Computed values

| Crystal | System | Functional | Bilayer E_bind per unit area [J/m2] |
|---|---|---|---|
| cadmium bromide | nanosheet, 180°-twisted bilayer, Br-on-Br stacking | r²SCAN+D3(BJ) | 0.117 |
| SnHgSe2 (tin mercury selenide) | nanosheet, bilayer, 0° twist, Se atop Sn | PET-OMat-S+D3(BJ) (machine-learned potential) | 0.349 |
| SiS2 | sheet, two layers, turned 180°, S over S | r²SCAN+D3(BJ) | 0.206 |
| germanium phosphide | nanosheet, bilayer, 180° twist, P on top of Ge | LDA | 0.245 |
| boron monoselenide | nanosheet, bilayer, 0° twist, Se atop B | r²SCAN+D3(BJ) | 0.283 |
| In2SeS | sheet, two layers, parallel, S over a hollow | LDA | 0.162 |
| Te2As2S | sheet, two layers, parallel, Te over As | r²SCAN+D3(BJ) | 0.338 |
| HfSSe | sheet, two layers, parallel, Se over Hf | rev-vdW-DF2 | 0.260 |